Simulation summary

compound; case; functional; Seebeck coefficient at 900 K and an electron concentration of 10²⁰ cm⁻³ in the constant relaxation time approximation [μV/K]; electron conductivity effective mass m*_c (n = 10²⁰ cm⁻³, T = 900 K) [m₀]; n-type Fermi surface complexity factor N_v*K* at 10²⁰ cm⁻³ and 900 K; power factor S²σ at optimal electron doping at 900 K for a relaxation time of 10 fs [μW/(cm K²)]; doping-optimised n-type power factor along the most favourable axis at 900 K for a 10 fs scattering time [μW/(cm K²)]; best-to-worst-axis S²σ ratio at 900 K, at the electron concentration that maximises the best-axis S²σ
cubic antiperovskite Sr3BiN; temperature: 900, bands: hse06, doping: 20; Boltzmann transport at a constant relaxation time (r2SCAN's bands fitted to HSE06's, with spin-orbit coupling); -194; 0.38; 2.2; 32.6; 32.6; 1.0